r²SCAN run on amorphous oxide with a metal composition of In:Ga:Zn = 1:3:2, Zn atom (bonded to 4 O; to 5 O without the defect; 3.16 Å from the defect) at an O vacancy with one H 2.5 Å away (charge -1; as H on metal; the missing O was bonded to 2 In, 1 Ga and 1 Zn; the metals nearest to the vacant site are In at 1.8 Å, In at 1.9 Å, Ga at 2.3 Å, Zn at 2.5 Å and Zn at 3.7 Å) (remark: not checked against measurements; a learned potential made the glass; metals trap two of the electrons, and in HSE06 such forms are almost never as stable as charge +1; without the cell's charged background, about 0.2 eV higher per unit of positive charge; with the core hole its sign may differ) finished: initial-state Zn 1s binding-energy shift (relative to its element's mean in the defect-free film) = -0.48 eV, initial-state Zn 1s binding-energy shift (relative to the same atom without the defect) = 0.16 eV
HSE06 (relaxed in HSE06) run on F on O's site in amorphous In-Ga oxide (In:Ga = 2:1), at an O site originally bonded to Ga at 1.85 Å, In at 2.17 Å, In at 2.18 Å, Ga at 2.23 Å (remark: a learned potential made the glass; not checked against measurements; one site in one model) finished: Fermi level, counted upwards from the conduction band minimum, at which the ion takes two electrons and parts into a neutral O vacancy and a distant ion (charge +1) = 0.76 eV
r²SCAN on r²SCAN+rVV10 geometries run on bare anatase TiO2(101), surface Ti atom (bonded to 5 O, and to N of the adsorbate; 0.7 Å below the adsorbate-free surface's top heavy atom) beside intact adsorbed pyridine, coverage 0.86 per nm² finished: Bader charge of Ti (ground state) = 2.30 e, Bader charge of Ti (with the core hole, counting its charge) = 2.09 e
r²SCAN run on a-Ga-Zn-O (cation ratio Ga:Zn = 1:2), Ga atom (neighbours O at 1.81, 1.84 and 1.94 Å; H at 1.58 Å; nearest metal Ga at 2.85 Å; 1.58 Å from the defect) at an O vacancy holding one H (charge -1; as H on metal; the missing O was bonded to 2 Ga and 1 Zn; nearest metals Zn at 1.8 Å, Ga at 1.9 Å, Ga at 2.1 Å, Zn at 2.7 Å and Ga at 3.4 Å) (remark: such values missed their lab check; a learned potential made the glass; metals trap two of the electrons, and in HSE06 such forms are almost never as stable as charge +1) finished: quadrupole coupling C_Q of ⁷¹Ga = 27.0 MHz, field-gradient asymmetry η = 0.46
r²SCAN on r²SCAN+rVV10 geometries run on free-standing (001) slab of polar orthorhombic (Pca21) Hf0.5Zr0.5O2 with 3 cation layers, polar axis c, Hf and Zr in alternate planes, with 2 H2O taken up on each face and 1 × (H⁺ taken off on the positive face and H⁺ added on the negative face) per 26 Å² cell (remark: not checked against measurements; the bare film is only metastable) finished: energy change from the bare film (per cell, taking up H2O, negative if favorable) = -8.331 eV
r²SCAN run on a-In-Ga-O (cation ratio In:Ga = 1:5), interstitial H (charge -1; with two electrons trapped on metals) (remark: not checked against measurements; a learned potential made the glass; without the cell's charged background, about 0.2 eV higher per unit of positive charge; with the core hole its sign may differ; some sites may ionize in a larger cell; some sites aren't minima in HSE06; most sites include a lasting rearrangement of the glass; most sites are probably less stable than at charge +1) finished: initial-state O 1s binding-energy shift (averaged over the O other than a hydroxyl's within 4 Å of the defect, relative to the same atoms without it, mean over 33 sites) = -0.07 eV, initial-state O 1s binding-energy shift (averaged over the O other than a hydroxyl's within 4 Å of the defect, relative to the same atoms without it, lowest of 33 sites) = -0.30 eV, initial-state O 1s binding-energy shift (averaged over the O other than a hydroxyl's within 4 Å of the defect, relative to the same atoms without it, highest of 33 sites) = 0.15 eV
PBEsol ΔSCF on r²SCAN geometries run on monoclinic HfO2 (space group P2_1/c), N-Sr pair (N_{O}–Sr_{Hf}), charge -1, on the O site with 3 Hf at 2.04 to 2.14 Å, atom: Sr with 6 O at 2.27 to 2.64 Å and 1 N at 2.68 Å, part of the defect (remark: such values missed their lab check, which had only other elements) finished: core-level Sr 3d binding-energy shift (relative to Sr on Hf's site at charge -2) = 1.25 eV
PBEsol on rescaled r²SCAN geometries run on tetragonal Ru2Al3 (space group I4/mmm), C trapped at a vacancy of Ru (remark: not checked against measurements) finished: log10 of the vacancies per host atom needed to trap half of the C (100 °C) = -7.3, log10 of the vacancies per host atom needed to trap half of the C (400 °C) = -4.3, log10 of the vacancies per host atom needed to trap half of the C (800 °C) = -2.9
ωB97M-V/SMD//B3LYP-D4 run on the first transition state in the aqueous cleavage of the Ge-O bond of Ge(OGeH3)(OH)2-OGeH3 (a cluster model of GeO2) by HF with H3O⁺, 3 further explicit waters, etchant at 1 mol/L, its parts already together, associative path; at this point: Ge-F forms and H transfer finished: Ge-O Wiberg bond order (bond to the leaving group) = 0.78, intrinsic atomic orbital charge on the central Ge = 1.76 e, intrinsic atomic orbital charge on the leaving O = -0.91 e, Ge-F Wiberg bond order (forming bond) = 0.14
HSE run on N on Si's site near the interface of pseudomorphic Si0.75Ge0.25 on Si(001), 7.9 Å into the Si0.75Ge0.25 from interface 1, at a site bonded to 1 Ge + 3 Si (remark: one site in one model; this method missed its lab check; includes rebonding) finished: vertical level above valence band of Si0.75Ge0.25 (charge +1 to 0) = 0.52 eV, relaxation energy after the vertical transition (charge +1 to 0) = 0.36 eV, vertical level above valence band of Si0.75Ge0.25 (charge 0 to +1) = -0.12 eV, relaxation energy after the vertical transition (charge 0 to +1) = 0.28 eV, mass-weighted displacement ΔQ between the charge states (+1/0) = 4.7 amu^½ Å
PBEsol + Landauer transport run on stack of N-terminated rock-salt TaN(111) (bottom) and fcc Rh(111) (top), listed from the bottom up, matched at 3:4 surface cells, strained by up to 0.1%, each crystal's close-packed rows turned from the last one's by 30° (remark: the same calculation in r2SCAN missed its lab check on sharp joins of pure metals; an idealized interface; a layer is distorted or partly rebuilt) finished: specific resistance = 9.73 fΩ m², mean electron reflection probability (incident from the lower TaN) = 94.2 %, mean electron reflection probability (incident from the upper Rh) = 95.6 %, Landauer conductance per area = 0.09754 ×10¹⁵ S/m²
r²SCAN run on amorphous oxide with a metal composition of In:Ga:Zn = 2:3:1, 12 non-hydroxyl O atoms (those within 4 Å of the defect) at interstitial H (charge -1; as a hydroxyl; nearest metals In at 2.6 Å, Ga at 2.8 Å, In at 2.9 Å, Ga at 3.0 Å and In at 3.1 Å) (remark: not checked against measurements; a learned potential made the glass; metals trap two of the electrons, and in HSE06 such forms are almost never as stable as charge +1; includes a lasting rearrangement of the glass; without the cell's charged background, about 0.2 eV higher per unit of positive charge) finished: mean initial-state O 1s binding-energy shift (relative to the same atoms without the defect) = 0.08 eV
rev-vdW-DF2 with spin-orbit coupling run on parallel bilayer of GaSe-type GaTe in AbbA BccB stacking, sites lettered from the bottom, anions in capitals (remark: not checked against measurements) finished: valence band maximum relative to the vacuum above (at 0.12 of the way from Γ to K) = -5.010 eV, share of the valence band maximum on layer 1 from the bottom = 46 %, share of the valence band maximum on layer 2 from the bottom = 54 %, conduction band minimum relative to the vacuum above (at 0.08 of the way from M to K) = -4.237 eV, share of the conduction band minimum on layer 1 from the bottom = 70 %, share of the conduction band minimum on layer 2 from the bottom = 30 %
HISS run on regular Si-Si bond with added 2 H near the interface of SiO2 on relaxed Si0.5Ge0.5(001), 0.7 Å into the Si0.5Ge0.5 from interface 2 (remark: one site in one model; one charge is only metastable; the passivant doesn't stay bonded at the defect; the same calculation in HSE06 missed its lab check) finished: transition level above valence band of Si0.5Ge0.5 (+2/+1) = -0.14 eV, transition level above valence band of Si0.5Ge0.5 (+2/0) = -1.22 eV
PBEsol on HSE06 geometries run on wurtzite GaN (space group P63mc), Au on Ga's site, charge +1, spin 3/2, about C3v symmetry, nucleus: N with 4 Ga at 1.94 to 1.95 Å, 4.92 Å from the atom with the most spin, mean of 3 alike finished: isotropic ¹⁴N hyperfine coupling a = 0.82 MHz, axial ¹⁴N hyperfine coupling b (A∥ = a + 2b) = 0.52 MHz, quadrupole coupling eQVzz/h of ¹⁴N = 0.16 MHz, net spin on the atom (in its Voronoi cell) = 0.030 electrons
HSE06 on r²SCAN+rVV10 geometries run on bilayer of boron phosphide on MoSSe (S-Mo-Se from the bottom) in AbA Ba stacking, sites lettered from the bottom, anions in capitals, strained to a common lattice (remark: not checked against measurements) finished: valence band maximum relative to the vacuum above (at K) = -5.496 eV, share of the valence band maximum on layer 1 from the bottom = 1 %, share of the valence band maximum on layer 2 from the bottom = 99 %, conduction band minimum relative to the vacuum above (at K) = -4.111 eV, share of the conduction band minimum on layer 1 from the bottom = 6 %, share of the conduction band minimum on layer 2 from the bottom = 94 %
ωB97X-D3(BJ) run on transition state of the gas-phase abstraction Co(EtCp)2 + H → Co(cyclo[C(CHCH3)CHCHCHCH])(EtCp) + H2, triplet path finished: magnitude of the imaginary frequency = 1362 cm-1, total Hirshfeld charge on the first reactant's atoms = 0.04 e, net spin population on the first reactant's atoms = 1.49
r²SCAN on HSE06 geometries run on cassiterite (SnO2), substitutional Ag impurity at the Sn site, charge 0, spin 1/2, about C2h symmetry, nucleus: Ag with 6 O at 2.02 to 2.17 Å, part of the defect and with the most spin (remark: transition-metal guests' couplings missed their lab check; the orbital term is left out, and may be large) finished: axial ¹⁰⁷Ag hyperfine coupling b (A∥ = a + 2b) = -22.6 MHz
HSE run on AlN, Li-Y pair (Li_{Al}–Y_{Al}), charge -1, spin 1/2, about Cs symmetry, nucleus: Al with 4 N at 1.84 to 1.91 Å, 4.67 Å from the atom with the most spin, mean of 2 alike (remark: the isotropic part lacks core polarization) finished: principal ²⁷Al hyperfine value (smallest in size) = 0.61 MHz, principal ²⁷Al hyperfine value (middle in size) = 0.77 MHz, principal ²⁷Al hyperfine value (largest in size) = 3.60 MHz
RPBE ΔSCF on r²SCAN+rVV10 geometries run on bare Co(0001) slab, Cl atom (in Cl3OW; bonded to W, and to Co of the surface) of reacted WOCl4 (split into Cl3OW (on Co) and Cl (on Co)), coverage 1.19 per nm² (remark: not checked against measurements; other products may be lower) finished: core-level Cl 2p3/2 binding-energy shift (relative to Cl bonded to W in gaseous WOCl4, after adding the adsorbate-free surface's work function) = -2.25 eV
r²SCAN+rVV10//rev-vdW-DF2 run on Cl transfer to the surface (SiH2Cl2* → SiH2Cl* + Cl*) on the Si-terminated CoSi2(111) slab with a preadsorbed Co layer of 5.4 atoms nm⁻², 1.12 nm² cell (remark: the same calculation in rev-vdW-DF2 missed its lab check on clean surfaces' barriers; may include the slab's own magnetism; an adsorbed state may be short-lived; it may split as it lands; the barrier may be far too high, as the path may not begin at the reactant's lowest pose; the program warned about an electronic state) finished: activation barrier from the adsorbed reactant = 1.87 eV
ωB97M-V/SMD//B3LYP-D4 run on Si-Si bond breaking in SiF2-Si by HF/H3O⁺ in water, edge site, ten-atom Si cage with H termination, (100)-face cluster model, 3 further explicit waters, etchant at 1 mol/L, its parts already together, associative path (remark: this method missed its lab check; the change with temperature is unreliable; B3LYP-D4 and ωB97M-V disagree, so the saddle may be misplaced) finished: Gibbs energy barrier at 80 °C (largest rise from the reactants or any minimum reached first) = 103.9 kJ/mol, log10 of the Eyring rate per bond in s⁻¹ (80 °C, 1 mol/L of preassociated etchant) = -2.5
rev-vdW-DF2 run on Ir(CH2CHCH2)3 adsorbed on Ir(111) precovered with 5.6 CO per nm², 1.61 nm² cell (remark: this method missed its lab check on clean surfaces) finished: adsorption energy (negative if bound) = -1.25 eV
r²SCAN on HSE06 geometries run on beta-Ga2O3 (space group C2/m), Be on Ga's site next to F on O's site, charge +1, spin 1/2, on the Ga site with 4 O at a mean 1.84 Å and the O site with 3 Ga at a mean 1.91 Å, about C1 symmetry, nucleus: O with 1 Be at 1.74 Å and 2 Ga at 1.93 to 2.13 Å, with the most spin (remark: in a test radical the isotropic part was over 25% off the all-electron value) finished: isotropic ¹⁷O hyperfine coupling a = -98.5 MHz, axial ¹⁷O hyperfine coupling b (A∥ = a + 2b) = -104 MHz